cryolithionite (Al2Li3Na3F12) / r2SCAN / mean Na Bader volume 8.1 Å3 / mean Li Bader volume 2.9 Å3 / mean Al Bader volume 3.0 Å3 / mean F Bader volume 14.9 Å3
BaGdF5 (space group C2/c) / r2SCAN / formation energy per atom -4.33 eV atom⁻¹
ScPtZn4 (space group P6/mmm) / r2SCAN / formation energy per atom -0.50 eV atom⁻¹
orthorhombic AgGdSrTe3 (space group Cmcm, #63) / r2SCAN+rVV10 / average Ag Bader charge -0.03 e / average Sr Bader charge 1.51 e / average Gd Bader charge 1.75 e / average Te Bader charge -1.08 e
LiCa3SbO6 (space group R-3c) / HSE06 / theoretical direct band gap 5.81 eV / theoretical band gap including spin-orbit coupling 5.48 eV / theoretical Eg^dir (with SOC) 5.81 eV
Ca12AuZn6 (space group Im-3) / r2SCAN / net spin magnetisation including spin-orbit coupling 0.18 μB per formula unit
CsAgS (space group Cmcm) / r2SCAN+rVV10 / me*[010] 0.28 mₑ / me*[001] 0.36 mₑ / electron effective mass along a 0.99 mₑ
monoclinic Ba5Ru2O11 (space group C2/c, #15) / r2SCAN / CBM effective mass 5.90 mₑ
monoclinic NpCuBr6 (space group C2, #5) / r2SCAN+rVV10 / hole effective mass along the b axis 12 mₑ / mh at 15° to [001] 17 mₑ / hole mass 15° off the bc-plane normal 34 mₑ
tetragonal Sn6Ru4Sc (space group I-42m, #121) / r2SCAN / CIE L* 73 / a* 0.00 / b* coordinate in CIELAB colour space -4 / C* 4
triclinic PuSbO6H2 (space group P-1, #2) / r2SCAN / mh at 5° to [100] 1.8 mₑ / mh at 4° to [001] 2.2 mₑ
triclinic C12H36AgBiI12N4 (space group P-1, #2) / r2SCAN+rVV10 / in-plane conduction-band effective mass 1.2 mₑ / electron effective mass for density of states calculations 3.2 mₑ / electron effective density of states (Nc) at 300 K 1.5e+20 per cm³ / energy of the next conduction band above the lowest one 0.01 eV / effective hole mass 0.76 mₑ / in-plane effective mass of holes 0.51 mₑ